hexagonal V₄ZnC₂S (P6̄m2) by DFT-r2SCAN -> electronic density of states near the Fermi level (within about 0.4 eV) 0.594 states/eV per atom
tetragonal Ba₂Ag₄BiAs₃ (P4̄m2), neutral Bi-on-As antisite defect (5-fold site), 30 atoms/cell by DFT-PBEsol -> electronic density of states near the Fermi level (within about 0.4 eV) 0.279 states/eV per atom
tetragonal Pt₆ZnSb (P4/mmm), neutral Pt vacancy (next to 8 Pt, 2 Sb and 2 Zn), 32 atoms/cell by DFT-HSE06 -> electronic density of states near the Fermi level (within about 0.4 eV) 0.360 states/eV per atom
Sc6PtBi2 (P31m), neutral Sc interstitial, 27-atom cell by OFR2 -> electronic density of states near the Fermi level (within about 0.4 eV) 0.950 states/eV per atom
B2 TiCo (Pm-3m) by r2SCAN+rVV10 -> electronic density of states near the Fermi level (within about 0.4 eV) 0.631 states/eV per atom, spin polarisation in the vicinity of the Fermi level 64.49 %, highest spin moment of any atom 1.409 μ_B
tetragonal La₂Ga₂Sn (P4/mbm), neutral Ga vacancy, 30 atoms/cell by r2SCAN+SOC -> electronic density of states near the Fermi level (within about 0.4 eV) 0.581 states/eV per atom
tetragonal ordered Zr₀.₆Ti₀.₄N (I4/mmm), neutral Zr vacancy (site 1 of 2), 50 atoms/cell by HISS -> electronic density of states near the Fermi level (within about 0.4 eV) 0.252 states/eV per atom
tetragonal Ag₄CuIn (P4/mmm), neutral Cu vacancy, 24 atoms/cell by DFT (LDA) -> electronic density of states near the Fermi level (within about 0.4 eV) 0.316 states/eV per atom
monoclinic Sr₂LuWO₆ (C2/m) by AM05 -> electronic density of states near the Fermi level (within about 0.4 eV) 0.340 states/eV per atom
tetragonal Ba₂Ag₂NiO₂Se₂ (I4/mmm), S replacing Se, 1 out of 8 by DFT-r2SCAN -> electronic density of states near the Fermi level (within about 0.4 eV) 0.160 states/eV per atom, spin polarisation in the vicinity of the Fermi level -48.75 %, highest spin moment of any atom 1.619 μ_B
tetragonal RuCu₂Al₃ (P4/mmm) by DFT-PBEsol (remark: doubtful) -> electronic density of states near the Fermi level (within about 0.4 eV) 0.235 states/eV per atom
rhombohedral MgAg₃Ga₃ (R3̄m) by HSEsol -> electronic density of states near the Fermi level (within about 0.4 eV) 0.272 states/eV per atom
Hf6FeGe2 (P31m), neutral Fe-on-Ge antisite, 27-atom cell by r2SCAN+rVV10 -> electronic density of states near the Fermi level (within about 0.4 eV) 0.921 states/eV per atom
trigonal Sc₃AsS₂ (P3̄m1), Si replacing As, 1 out of 4 by PBEsol+SOC -> electronic density of states near the Fermi level (within about 0.4 eV) 0.397 states/eV per atom
cubic WCr₄Al (F4̄3m), neutral W-on-Cr antisite defect, 24 atoms/cell by HISS -> electronic density of states near the Fermi level (within about 0.4 eV) 0.342 states/eV per atom
MnFeIrAl (R3m) by mBEEF (remark: doubtful) -> electronic density of states near the Fermi level (within about 0.4 eV) 0.558 states/eV per atom, highest spin moment of any atom 3.244 μ_B
tetragonal TiV₅Sb₂ (P4̄m2), neutral Sb-on-Ti antisite defect, 32 atoms/cell by DFT (LDA) -> electronic density of states near the Fermi level (within about 0.4 eV) 0.984 states/eV per atom
Hf3Ge2 (P4/mbm), Ta substituting for Hf (6-fold site), 8.33% Ta by DFT-PBEsol -> electronic density of states near the Fermi level (within about 0.4 eV) 0.605 states/eV per atom
monoclinic MgPt₅Pd₂ (C2/m), Ag replacing Pd, 1 out of 8 by HSE12s -> electronic density of states near the Fermi level (within about 0.4 eV) 0.628 states/eV per atom
trigonal Au₇Ag₂ (P3̄1m), neutral Ag vacancy, 27 atoms/cell by DFT-HSE06 (remark: doubtful) -> electronic density of states near the Fermi level (within about 0.4 eV) 0.296 states/eV per atom
h-GaTe, Pd replacing Ga, 1 out of 16 by r2SCAN+D3(BJ) -> electronic density of states near the Fermi level (within about 0.4 eV) 0.146 states/eV per atom
1T-SiTe2 (P-3m1) by rVV10 -> electronic density of states near the Fermi level (within about 0.4 eV) 0.537 states/eV per atom
Ca2La2Pd2CuAg (Cm) by AM05 -> electronic density of states near the Fermi level (within about 0.4 eV) 0.691 states/eV per atom
orthorhombic SrCa₃Au₆Ag₂ (F222) by DFT-PBEsol -> electronic density of states near the Fermi level (within about 0.4 eV) 0.343 states/eV per atom
rhombohedral RhPt₄ (R3̄m) by DFT-HSE06 -> electronic density of states near the Fermi level (within about 0.4 eV) 1.176 states/eV per atom
Pt2PdAu9 (P4/mmm), Cu substituting for Au (site 2 of 4), 1 in 18 by DFT-r2SCAN -> electronic density of states near the Fermi level (within about 0.4 eV) 0.394 states/eV per atom
tetragonal FeAlSi (I4mm), neutral Fe vacancy, 27 atoms/cell by DFT-PBEsol -> electronic density of states near the Fermi level (within about 0.4 eV) 0.398 states/eV per atom, spin polarisation in the vicinity of the Fermi level -0.17 %, net spin magnetisation per cell 6.626 μ_B, highest spin moment of any atom 1.061 μ_B
fluorite-type CoSi₂ (Fm3̄m), Ir replacing Si, 1 out of 32 by DFT-HSE06 -> electronic density of states near the Fermi level (within about 0.4 eV) 0.262 states/eV per atom
Zr2S3 (C2/m), neutral Zr vacancy (site 1 of 3), 30-atom cell by TM -> electronic density of states near the Fermi level (within about 0.4 eV) 0.373 states/eV per atom
monoclinic Nb₃W₉S₁₆Cl₂Te₆ (Cm), distant dopant pair by HISS -> electronic density of states near the Fermi level (within about 0.4 eV) 0.166 states/eV per atom
Ba2As (Fm-3m) by DFT-PBEsol -> electronic density of states near the Fermi level (within about 0.4 eV) 0.785 states/eV per atom
cubic MgSc₃N (Pm3̄m), neutral Mg vacancy, 35 atoms/cell by HISS -> electronic density of states near the Fermi level (within about 0.4 eV) 0.504 states/eV per atom